First-principles data

r2SCAN on r2SCAN+rVV10 geometries run on dimerized Si(100) (2×1) with a monolayer of H, one on each dimer atom, C atom (in C7H10Ru; bonded to 3 H and C) of the adsorbed product of the step Si-H* + Ru(EtCp)(dmpd) → Si-Ru(EtCp)* + Hdmpd (dmpd = 2,4-dimethylpentadienyl), θ = 0.85 nm⁻² (remark: the product may have lower forms) finished: Bader atomic charge q(C) in the electronic ground state = -0.04 e, final-state Bader charge of C, including the core-hole charge = -1.15 e, screening electrons gained by the adsorbate with the core hole (Bader count, which overstates charge transfer) = 0.17
r2SCAN on r2SCAN+rVV10 geometries run on adsorbate-free Rh(111), C atom (in C2H5Ga; bonded to 3 H and C) of reacted GaEt3 (split into C2H5Ga (on Rh) and 2 × C2H5 (on Rh)), θ = 1.01 nm⁻² (remark: other products may be lower) finished: Bader atomic charge q(C) in the electronic ground state = 0.02 e
r2SCAN on r2SCAN+rVV10 geometries run on silanol-terminated SiO2 (α-cristobalite, (101) face) with 4.9 single ≡Si–OH sites per nm², C atom (in C12H15Hf; bonded to H, 2 C and Hf; one of 8 alike) of the adsorbed product of the step O-Hf(MeCp)2(OMe)* → O-HfH(MeCp)2* + H2C=O (earlier: Hf(MeCp)2Me(OMe) binds at O-H and loses Me as CH4), θ = 0.61 nm⁻² (remark: the product may have lower forms) finished: Bader atomic charge q(C) in the electronic ground state = -0.04 e, final-state Bader charge of C, including the core-hole charge = -1.27 e, screening electrons gained by the adsorbate with the core hole (Bader count, which overstates charge transfer) = 0.09, highest minus lowest initial-state C 1s core-level shift (CLS) among like atoms = 0.35 eV
r2SCAN on r2SCAN+rVV10 geometries run on NH2/NH-terminated β-Si3N4(0001) with 6.0 NH2 nm⁻² and 6.0 NH nm⁻², C atom (in C8H8O2Ru; bonded to H, 2 C and Ru; C-C 1.43 to 1.51 Å, C-Ru 2.23 Å; one of 2 alike) of the adsorbed product of the step Ru(chd)(CO)3 → Ru(chd)(CO)2* + CO (chd = 1,3-cyclohexadiene), θ = 0.67 nm⁻² (remark: the product may have lower forms) finished: Bader atomic charge q(C) in the electronic ground state = -0.16 e, final-state Bader charge of C, including the core-hole charge = -1.17 e, screening electrons gained by the adsorbate with the core hole (Bader count, which overstates charge transfer) = 0.12
r2SCAN on r2SCAN+rVV10 geometries run on Mo(110), with half a layer of O in threefold hollows (2×1), C atom (bonded to 3 H and C) of intact adsorbed BuOH, coverage 0.89 per nm² (remark: the hole is probably overscreened in this small cell) finished: final-state Bader charge of C, including the core-hole charge = -1.12 e, screening electrons gained by the adsorbate with the core hole (Bader count, which overstates charge transfer) = 0.21
r2SCAN on r2SCAN+rVV10 geometries run on AlN(10-10) with one NH2 adsorbed at each top-layer Al site and one H at each top-layer N site, C atom (in C3H9Si; bonded to 3 H and Si; one of 3 alike) of the adsorbed product of the step N-H* + SiMe3(NMe2) → N-SiMe3* + HNMe2, θ = 1.08 nm⁻² (remark: the product may have lower forms) finished: Bader atomic charge q(C) in the electronic ground state = -0.68 e, final-state Bader charge of C, including the core-hole charge = -1.37 e, screening electrons gained by the adsorbate with the core hole (Bader count, which overstates charge transfer) = 0.11
r2SCAN on r2SCAN+rVV10 geometries run on amorphous InGaZnO4 surface at a coverage of 6.9 OH per nm², C atom (in a molecule with no bond to the surface; bonded to 3 H and N; one of 2 alike) of intact adsorbed SiMe3(NMe2), θ = 0.86 nm⁻² (remark: one small patch, and a learned potential made the glass; the surface is metastable, as it has a lower form) finished: Bader atomic charge q(C) in the electronic ground state = 0.35 e, final-state Bader charge of C, including the core-hole charge = -0.77 e, screening electrons gained by the adsorbate with the core hole (Bader count, which overstates charge transfer) = 0.08, highest minus lowest initial-state C 1s core-level shift (CLS) among like atoms = 0.12 eV
DFT-r2SCAN run on CoSi [P213], C trapped at a vacancy of Co, C next to 2 Co and 4 Si finished: Bader charge on C = -1.98 e, C Bader volume = 11.4 Å3
r2SCAN on r2SCAN+rVV10 geometries run on adsorbate-free Ru(0001), C atom (bonded to 3 F, and to Ru of the surface) of intact adsorbed CF3, θ = 0.99 nm⁻² finished: Bader atomic charge q(C) in the electronic ground state = 1.48 e, final-state Bader charge of C, including the core-hole charge = 0.77 e, screening electrons gained by the adsorbate with the core hole (Bader count, which overstates charge transfer) = 0.69
r2SCAN on r2SCAN+rVV10 geometries run on bare hexagonal La2O3(0001), C atom (in C3H9Si; bonded to 3 H and Si, and to La of the surface) of the adsorbed product of the step SiMe3(NMe2) → SiMe3* + NMe2*, coverage 0.83 per nm² (remark: the product may have lower forms) finished: Bader atomic charge q(C) in the electronic ground state = -0.78 e
r2SCAN on r2SCAN+rVV10 geometries run on clean (100)-oriented TiN surface, C atom (bonded to 3 H and Si; one of 3 alike) of intact adsorbed SiMe3(OEt), θ = 0.86 nm⁻² (remark: the hole is probably overscreened in this small cell) finished: final-state Bader charge of C, including the core-hole charge = -1.50 e, screening electrons gained by the adsorbate with the core hole (Bader count, which overstates charge transfer) = 0.52
r2SCAN on r2SCAN+rVV10 geometries run on bare monoclinic-phase ZrO2 (-111) substrate, C atom (in C5H7O2; bonded to H and 2 C) of reacted acetylacetone (enol) (split into C5H7O2 (on Zr) and H (on O)), θ = 0.75 nm⁻² (remark: other products may be lower) finished: Bader atomic charge q(C) in the electronic ground state = 0.14 e, final-state Bader charge of C, including the core-hole charge = -1.25 e, screening electrons gained by the adsorbate with the core hole (Bader count, which overstates charge transfer) = 0.17